{"compound": "monolayer WSe2 on NbC(100)", "method": "r²SCAN+rVV10", "unrelaxed interfacial cleavage energy [J/m²]": 0.536, "interlayer spacing at the contact [Å]": 3.18, "contact work function [eV]": 3.71, "vacuum level shift on adding the 2D layer [eV]": 0.143}
{"compound": "Fe (110)/ZnF₂ (101), fit 3", "method": "r²SCAN+rVV10", "d_min (film–substrate) [Å]": 1.96, "interface dipole potential [eV]": -0.456}
{"compound": "HfSiS (001)/CaS (100)", "method": "r²SCAN+rVV10", "d_min (film–substrate) [Å]": 3.12, "interface dipole potential [eV]": 0.154}
{"compound": "Mg2NiO4", "space_group": "P4122", "system": "partner: Pd(001)", "method": "r²SCAN+rVV10", "interfacial adhesion work W_adh with Pd(001) at the r²SCAN+rVV10 level [J/m²]": 1.83, "W_ad/W_coh with Pd(001) (r²SCAN+rVV10)": 0.44, "γ_int with Pd(001) (r²SCAN+rVV10) [J/m²]": 1.68}
{"compound": "ZrSe₂ (0001)/SnSe₂ (0001) heterostructure", "method": "r²SCAN+rVV10 with HSE06 band edges", "valence band offset ΔE_v (positive if lower in SnSe₂) [eV]": 0.410, "conduction band offset ΔE_c (positive if lower in SnSe₂) [eV]": -0.0133}
{"compound": "4H-SiC/Al₀.₉Si₀.₁N₁.₀₃ interface", "method": "r2SCAN meta-GGA", "remark": "a learned potential made the glass", "gate insulator density ρ_ins [g/cm^3]": 2.95, "high-frequency dielectric constant of the insulator": 4.29}
{"compound": "I41md NbP(101) on Im-3 CoSb3(110)", "method": "r²SCAN+rVV10", "d_min (film–substrate) [Å]": 2.19, "interface dipole potential [eV]": 0.0281}
{"compound": "P-3m1 Sb2Te(0001) on P42/mnm SnO2(101)", "method": "r²SCAN+rVV10 with HSE06 band edges", "remark": "this method failed a lab check: a barrier's change between two metals on one substrate", "Φ_Bn [eV]": 0.00716, "Φ_Bp [eV]": 2.85}
{"compound": "Fm-3m Co(111) on Fm-3m K2Te(111)", "method": "r²SCAN+rVV10", "remark": "this method failed a lab check: work of separation", "work of interfacial separation [J/m²]": 0.664}
{"compound": "CoGa₃ (001)/ZnTe (100)", "method": "r²SCAN+rVV10", "d_min (film–substrate) [Å]": 2.37, "interface dipole potential [eV]": -1.16}
{"compound": "BaNb₂O₆ (010)/AgAuF₄ (110) heterostructure", "method": "r²SCAN+rVV10 with HSE06 band edges", "valence band offset ΔE_v (positive if lower in AgAuF₄) [eV]": -0.244, "conduction band offset ΔE_c (positive if lower in AgAuF₄) [eV]": 1.80}
{"compound": "LiPd (10-11)/AlGaN₂ (100) [wurtzite (11-20)], fit 3", "method": "r²SCAN+rVV10 with HSE06 band edges", "remark": "this method failed a lab check: a barrier's change between two metals on one substrate", "Φ_Bn [eV]": 2.06, "Φ_Bp [eV]": 2.33}
{"compound": "Rh₂Si in contact with BeTe (001)", "method": "r2SCAN meta-GGA", "specific interfacial energy [J/m²]": 1.35}
{"compound": "In₀.₃₇₅Ga₀.₆₂₅As₀.₈₇₅Sb₀.₁₂₅/Al₀.₉₃₇₅Ga₀.₀₆₂₅As₀.₅₆₂₅Sb₀.₄₃₇₅ interface (substrate: InP(001))", "method": "HSE06 + SOC", "conduction band offset ΔE_c (positive if lower in In₀.₃₇₅Ga₀.₆₂₅As₀.₈₇₅Sb₀.₁₂₅) [eV]": 0.807, "valence band offset ΔE_v (positive if lower in Al₀.₉₃₇₅Ga₀.₀₆₂₅As₀.₅₆₂₅Sb₀.₄₃₇₅) [eV]": 0.239, "calculated bandgap of In₀.₃₇₅Ga₀.₆₂₅As₀.₈₇₅Sb₀.₁₂₅ [eV]": 0.502, "calculated bandgap of Al₀.₉₃₇₅Ga₀.₀₆₂₅As₀.₅₆₂₅Sb₀.₄₃₇₅ [eV]": 1.55}
{"compound": "Ir (100)/Pt (100), fit 3", "method": "r²SCAN+rVV10", "work of interfacial separation [J/m²]": 6.08, "d_min (film–substrate) [Å]": 2.73, "Φ(Ir) − Φ(Pt) [eV]": -0.121}
{"compound": "CdIn₂GeN₄", "space_group": "Pmn2₁", "method": "HSE06 hybrid DFT", "calculated minimum direct band gap [eV]": 1.40, "calculated energy gap including spin-orbit interaction [eV]": 1.40}
{"compound": "Ti-terminated 312 MAX-type Ti₃AlC₂ (0001)/Cr (110) interface", "method": "r²SCAN+rVV10", "work of separation (WoS) [J/m²]": 4.22, "work of adhesion (capped at twice the metal surface energy) [J/m²]": 4.22, "metal–substrate distance [Å]": 2.44}
{"compound": "CaPtF₆ (01-12)/MnPS₃ (001)", "method": "r²SCAN+rVV10", "work of interfacial separation [J/m²]": 0.188, "d_min (film–substrate) [Å]": 2.82, "interface dipole potential [eV]": 0.109}
{"compound": "rutile-type ZnF₂ (100)/TiN (001) interface", "method": "r²SCAN+rVV10", "remark": "this method failed a lab check: a work of adhesion's change between two substrates", "work of separation (WoS) [J/m²]": 1.11, "work of adhesion (capped at twice the metal surface energy) [J/m²]": 1.11, "contact angle [deg]": 112}
{"compound": "P42/nmc ZrO2(001) on Cmc21 Si2N2O(110)", "method": "r²SCAN+rVV10 with HSE06 band edges", "valence band offset ΔE_v (positive if lower in Si₂N₂O) [eV]": -1.49, "conduction band offset ΔE_c (positive if lower in Si₂N₂O) [eV]": -2.45}
{"compound": "β-Al0.25In0.25Ga1.5O3/β-Al1.5In0.5O3 on β-Al0.75In0.5Ga0.75O3(010)", "method": "a dielectric-dependent hybrid + SOC", "conduction band offset ΔE_c (positive if lower in β-Al₀.₂₅In₀.₂₅Ga₁.₅O₃) [eV]": 0.820, "calculated bandgap of β-Al₀.₂₅In₀.₂₅Ga₁.₅O₃ [eV]": 4.91, "calculated bandgap of β-Al₁.₅In₀.₅O₃ [eV]": 5.98}
{"compound": "Ba₃P₂O₈ (0001)/Ba₃As₂O₈ (0001)", "method": "r²SCAN+rVV10", "work of interfacial separation [J/m²]": 1.24, "d_min (film–substrate) [Å]": 2.82, "interface dipole potential [eV]": -0.0707}
{"compound": "Fe (100)/KZnF₃ (100)", "method": "r²SCAN+rVV10 with HSE06 band edges", "remark": "this method failed a lab check: a barrier's change between two metals on one substrate", "Φ_Bn [eV]": 1.94, "Φ_Bp [eV]": 4.44}
{"compound": "Fd-3m LiGa(110) on Pa-3 MgSe2(100)", "method": "r²SCAN+rVV10", "remark": "this method failed a lab check: work of separation", "work of interfacial separation [J/m²]": 1.77}